First-principles data

GGA-PBEsol run on ZrNbVN3 [P6322] finished: ΔHf = -1.22 eV atom⁻¹
PET-OMAD-S (machine-learned potential) run on rock-salt InN, -0.5% strain applied along the [111] axis finished: lowest zone-center optical phonon frequency (negative if imaginary) = 295.9 cm-1
HSE06 hybrid DFT run on MnCo2Al [Fm-3m, #225] (remark: doubtful) finished: lowest zone-center optical phonon frequency (negative if imaginary) = 181.7 cm-1
GAM run on CdI2-type VI2 finished: magnetic moment per atom = 1.00 μB/atom
GFN1-xTB (tight binding) run on BeSe [P4/nmm, #129] (remark: doubtful: it relaxed to a cell whose proportions differ from the given one's by over 8%) finished: lowest zone-center optical phonon frequency (negative if imaginary) = 103.2 cm-1
MACE-MPA-0 (machine-learned potential) run on Cu4ZrS4 [I-42m, #121] finished: bulk modulus = 69 GPa
HSE06 hybrid DFT run on Ba2TiOS3 [Immm, #71] finished: transverse acoustic velocity vT in polycrystalline form = 2.816 km s⁻¹, Debye temperature (elastic) = 331.8 K
HSE06 hybrid DFT run on Mg2AuGaS4 [I-42m] finished: calculated band gap = 2.54 eV
DD-r2SCANH run on KAlSe2O8 [C2/m, #12] finished: calculated minimum vertical band gap = 8.280 eV
r2SCAN meta-GGA run on wurtzite ZnO [P63mc] (remark: doubtful) finished: mean κ_lat (T = 300 K) = 49.59 W/(m K), lattice thermal conductivity perpendicular to the c axis at 300 K = 47.90 W/(m K), mean κ_lat of the monoisotopic crystal at T = 300 K = 55.06 W/(m K) [measured: thermal conductivity = 60 W/(m K) (wurtzite, 300 K), thermal conductivity = 60 W/(m K) (wurtzite, in the basal plane)]
PET-OMAD-S (machine-learned potential) run on SrCaAuAg [Amm2, #38] finished: bulk modulus = 39 GPa
r2SCAN meta-GGA run on RuCuAl [P4/nmm] finished: unit cell dimension a = 2.945 angstrom, unit-cell parameter c = 8.851 angstrom, D_calc = 8.287 g/cc, mean nearest-neighbour distance = 2.518 angstrom